Calculated properties

rev-vdW-DF2 predicts that the reaction Si(CH3)3(OCH(CH2N(CH3)2)(CH3))* → dmap* + Si(CH3)3* on Cu(111) (dmap: 1-dimethylamino-2-propoxide) (remark: this method missed its lab check) has an activation barrier from the adsorbed reactant of 1.61 eV and an energy of the transition state relative to the gas-phase reactant of 0.67 eV.

PBEsol on HSE06 geometries gives the C_Al-Vac_Al complex in α-alumina (charge 0, spin 1, about C1 symmetry, nucleus: O with 3 Al at 1.87 to 1.94 Å, 9.36 Å from the atom with the most spin) (remark: the ground state is unsure) an isotropic ¹⁷O hyperfine coupling a of -12.3 MHz, an axial ¹⁷O hyperfine coupling b (A∥ = a + 2b) of -41.7 MHz, a quadrupole coupling eQVzz/h of ¹⁷O of -7.72 MHz and a net spin on the atom (in its Voronoi cell) of 0.544 electrons.

RPBE on r²SCAN geometries gives the point defect Y_Ta in tantalum hemicarbide (Ta₂C) (space group P-3m1, #164) (element-rich limits at μi = μi(pure element) or where a vacancy formation energy reaches zero, other compounds neglected) (remark: not checked against measurements) a solution energy (Ta-rich, Y from bulk Y) of 2.02 eV and a solution energy (C-rich, Y from bulk Y) of 1.03 eV.

HSE06 at r²SCAN's lattice predicts that the point defect Mg_Hf in ordered Hf₀.₅Zr₀.₅O₂ (space group Pc, #7) (polar orthorhombic phase, Hf and Zr in alternate (001) planes, charge -2, C1 symmetry, atom: the defect's Mg, with 7 O as neighbours) has a single-atom (Einstein) wavenumber (stiffest axis, with all other atoms held) of 305 cm-1.

HSE06-D3(BJ)//r²SCAN+rVV10 gives the reaction O-H* + WF6 → O-WF5* + HF (first ligand exchange) on hydroxylated m-ZrO₂(001) surface with 7.5 nm⁻² of bridging OH (cell area 1.07 nm²) a lowest unoccupied level of the slab (after the step, with any gaseous product gone, relative to vacuum) of -4.24 eV.

r²SCAN+rVV10 predicts that the band of the symmetric Si-Cl stretch of Cl bonded to Si (mixed with the skeletal bend at Si bonded to two Cl, O and Si; Si-Si stretch of Si bonded to three Cl and Si; the 3rd highest in wavenumber of 3 such; one mode per cell) at the reacting site after the step O-H* + Si2Cl6 → O-Si(SiCl3)Cl2* + HCl (SiCl3 = trichlorosilyl) on InGaZnO₄ (amorphous, surface OH: 6.9 nm⁻²) (1.2 nm² surface cell) (remark: not checked against measurements; one small patch, and a learned potential made the glass; the product may have lower forms) has an infrared intensity (per cell, field normal to the surface) of 6.9 km/mol.

LAK on r²SCAN geometries predicts that an O atom (bonded to 1 In and 2 Ga; to 1 In, 2 Ga and 1 Zn without the defect; 2.08 Å from the defect) at an O vacancy (charge +2; the missing O was bonded to 3 Ga and 1 Zn; nearest metals Ga at 2.1 Å, Ga at 2.3 Å, Ga at 2.3 Å, Zn at 2.4 Å and Ga at 3.0 Å) in amorphous In-Ga-Zn oxide (In:Ga:Zn = 1:3:2) (remark: such values missed their lab check; a learned potential made the glass) has a quadrupole coupling C_Q of ¹⁷O of 5.13 MHz.

PBE0-D3(BJ)/SMD//B3LYP-D4 gives HF₂⁻-mediated Si–O bond scission in the SiO₂ model cluster Si(OSiH₃)F₂-OSiH₃ in water (no further explicit waters, etchant at 1 mol/L, associative path) (remark: this method missed its lab check; with so few waters the separated reactants lie too high, so the etchant seems too reactive) a Gibbs energy of the third transition state relative to the separated reactants (Si-O breaks, 25 °C) of 4.7 kJ/mol and a Gibbs energy of the product complex relative to the separated reactants (25 °C) of -19.1 kJ/mol.